tetragonal Ni9TaY2 (P4/mmm, tetragonal)
functional: DFT (r2SCAN)
calculated band gap with spin-orbit coupling: 0.00 eV

CdGa2Te2Se2 (C2)
functional: r2SCAN+rVV10
electron effective mass: 0.20 m_e

C2H6MnO6 (P21/c)
functional: r2SCAN+U+rVV10
elastic constant (C11): 47.6 GPa
elastic constant (C12): 19.2 GPa
elastic constant (C13): 22.3 GPa
elastic constant (C22): 29.5 GPa
elastic constant (C23): 17.8 GPa
elastic constant (C33): 36.6 GPa

monoclinic O4RbSbTi (P21/m, monoclinic), 121Sb Mössbauer parameters
functional: DFT (r2SCAN)
isomer shift against InSb (Sb): -2.41 mm/s
quadrupole coupling (Sb): 14.65 mm/s
field gradient Vzz (Sb): -33.4 ×10²¹ V/m²
field gradient's asymmetry (Sb): 0.15

YSc2Mg (P4mm)
functional: DFT (r2SCAN)
interband ε2 (3 eV): 8.9
interband ε2 (5 eV): 4.4

trigonal CdF6MoTl (P-31c, trigonal)
functional: r2SCAN+U shifted to the HSE06 gap
onset of direct absorption at 1 per μm: 3.82 eV
calculated onset above band gap: 0.42 eV
onset of direct absorption at 10 per μm: 5.35 eV
direct absorption at 589 nm: 0.00 per μm
efficiency of an ideal solar cell 0.5 μm thick by direct absorption: 0.2 %

CoPd2Ag (P4/mmm)
functional: DFT (r2SCAN)
volume: 14.7 Å³/atom

tetragonal Ca2PdPt3Sb4 (P-4m2, tetragonal)
functional: DFT (r2SCAN)
interband ε2 (3 eV): 9.7
interband ε2 (5 eV): 7.7

V2Ni3Pd4 (C2/m)
functional: DFT (r2SCAN)
resistivity times mean free path along worst axis: 23.8 ×10⁻¹⁶ Ω m²

rhombohedral Ni2ScSn2Ta (R3m, rhombohedral)
functional: DFT (r2SCAN)
bulk over shear modulus: 1.63
longitudinal sound speed: 5.22 km/s
transverse sound speed: 3.03 km/s
mean sound speed: 3.36 km/s
Debye temperature: 381 K
minimum lattice thermal conductivity: 0.91 W/(m K)

orthorhombic bismuth antimonide (BiSb) (Pmma, orthorhombic)
functional: r2SCAN+rVV10
states at the Fermi level per eV per atom of its element (Bi 6s): 0.011
states at the Fermi level per eV per atom of its element (Bi 6p): 0.084
states at the Fermi level per eV per atom of its element (Sb 5s): 0.016
states at the Fermi level per eV per atom of its element (Sb 5p): 0.064

monoclinic CaMg3Pt (P21/m, monoclinic)
functional: DFT (r2SCAN)
volume: 23.0 Å³/atom